Q: What does GGA-PBEsol give for an isolated sheet of WS₂ (tungsten disulfide)?
A: The ionisation energy is 5.74 eV.